Computed values

PBEsol on HSE06 geometries gives N_{O}–Sc_{Hf} in ferroelectric orthorhombic HfO2 (charge +3, spin 1/2, on the O site with 3 Hf at a mean 2.10 Å, about C1 symmetry, nucleus: Hf with 7 O at 2.08 to 2.30 Å, 3.05 Å from the atom with the most spin) (remark: the electron may be partly the host's own; the isotropic part lacks core polarization) an isotropic ¹⁷⁷Hf hyperfine coupling a of 30.1 MHz and an axial ¹⁷⁷Hf hyperfine coupling b (A∥ = a + 2b) of 3.85 MHz.